DFT results

TaNiSi (No. 216), (001) biaxial strain, ε = -2%; HSE06; atomic volume: 14.5 Å^3/atom